Simulation summary

According to HSE06 ΔSCF on r²SCAN+rVV10 geometries, a surface Zr atom (bonded to 6 O, and to O of the adsorbate; 0.8 Å below the adsorbate-free surface's top heavy atom; one of 2 alike) beside reacted H2O2 (split into HO2 (on Zr) and H (on O)) on bare, unpassivated (-111) surface of the monoclinic polymorph of ZrO2 (adsorbate coverage of 0.75 per nm²) (remark: its lab check passed, but had no case like this; other products may be lower; less sure for a transition metal in a compound) has a Zr 3d5/2 chemical shift referenced to the substrate's own Zr 3d5/2 line of -0.05 eV.